First-principles data

hexagonal TaSe2 [#187], As incorporated on the Se sublattice (site 3 of 4), 1-in-24 replacement / rVV10 / substitutional energy 1.5 eV
orthorhombic Pt2Ti(0 1 0) slab [#71], 5.7 Å thin film / HSE06 hybrid DFT (remark: doubtful: it includes the strain energy of another functional's geometry) / specific surface energy 2.7 J/m^2